crystal; space group; system; method; remark; result
sodium holmium chloride (Na3HoCl6); #14; -; GGA-PBEsol; -; largest spin moment on one atom 3.834 μB
barium chromium oxide (BaCrO4); #88; Mo_Cr defect, 1 out of 10; HSE06; -; substitution energy -2.02 eV
calcium aluminum oxide (CaAl2O4); #11; Sn_Al defect (site 1 of 2), 1 out of 8; r²SCAN; -; substitution energy 6.75 eV
As1 B3 P1 Sb1(0 1 0) surface; #8; 8.5-Å-thick slab; GGA-PBEsol; -; electron affinity 4.85 eV
Au-Cu compound AuCu2; #139; (1 1 0) surface plane, 4.3-Å-thick slab; r²SCAN+SOC; -; density of states within about 0.2 eV of the Fermi level 0.334 states/eV per atom
Al3 In1 P1 Sb3; #6; -; r²SCAN; doubtful: the gap is so narrow that the bands may be inverted; mean electron mass 0.12 electron masses
Ti3Mo13; Amm2; Nb substituting for Mo (site 6 of 7), 1 in 26; GGA-PBEsol; -; substitution energy 0.02 eV
scandium palladium arsenide (ScPd4As2); #136; -; PET-OMAD-S (machine-learned potential); -; volume 16.3 Å³ per atom